| crystal | symmetry | method | result |
|---|---|---|---|
| ordered Rb₂Te₀.₅Se₀.₅ | P4/mmm | PET-OMAD-S (machine-learned potential) | ΔH_f -1.0 eV/atom |
| RbSbTe₂ | R-3m | PET-OMat-S (machine-learned potential) | bulk modulus B 25 GPa |